| crystal | symmetry | method | enthalpy of formation [eV per atom] | experiment |
|---|---|---|---|---|
| rhombohedral ThSc₂ | R3̄m, No. 166 | DFT (r2SCAN) | 0.03 | - |
| orthorhombic HgPt₃O₆ | Cmmm, No. 65 | DFT (r2SCAN) | -0.63 | - |
| rhombohedral ZrNb₇ | R3̄m, No. 166 | DFT (r2SCAN) | 0.05 | - |
| monoclinic Y₄Ni₂Zn₃ | P2/m, No. 10 | DFT (r2SCAN) | -0.38 | - |
| monoclinic Hf₂NiGa₃ | Cm, No. 8 | DFT (r2SCAN) | -0.57 | - |
| CuNbF6 | R-3 | r2SCAN+rVV10 | -2.84 | - |
| tetragonal CuPdS₂ | P4₂/mmc, No. 131 | DFT (r2SCAN) | -0.35 | - |
| TmMn4Si2 | Cmmm | DFT (r2SCAN) | -0.43 | - |
| monoclinic LiPbF₅ | C2/c, No. 15 | DFT (r2SCAN) | -2.40 | - |
| tetragonal K₂PdF₅ | P4/mmm, No. 123 | r2SCAN+rVV10 | -2.35 | - |
| orthorhombic RuSi₂ | Cmce, No. 64 | DFT (r2SCAN) | -0.57 | RuSi2 (phase not stated): formation enthalpy -16 kcal/mol (298 K) |
| cubic PdIn₂ | Fm3̄m, No. 225 | DFT (r2SCAN) | -0.48 | - |
| Li4ZnN2 | R-3m | DFT (r2SCAN) | -0.48 | - |
| orthorhombic HfBi | Cmcm, No. 63 | r2SCAN+rVV10 | -0.29 | - |
| tetragonal YThCo₄B₄ | P4/mmm, No. 123 | DFT (r2SCAN) | -0.50 | - |
| monoclinic Zr₅S₂ | C2/c, No. 15 | DFT (r2SCAN) | -1.01 | - |
| tetragonal K₂SiN₂ | I4̄2d, No. 122 | DFT (r2SCAN) | -0.49 | - |
| orthorhombic Mg₃MnO₄ | Cmmm, No. 65 | r2SCAN+U | -2.76 | - |
| orthorhombic Li₂Al₂SiO₆ | C222, No. 21 | DFT (r2SCAN) | -2.97 | - |
| Cd2Sn2Sb3P | C2 | r2SCAN+rVV10 | -0.06 | - |
| HfWO4 | P-1 | DFT (r2SCAN) | -2.86 | - |
| Sr3Al2O6 | P21/c | DFT (r2SCAN) | -3.15 | Sr3Al2O6 (Pa-3): formation enthalpy -3544.7 kJ/mol (298 K) |
| ScNi2Si2 | I4/mmm | DFT (r2SCAN) | -0.81 | - |
| Nd6RuO12 | R-3 | DFT (r2SCAN) | -3.09 | - |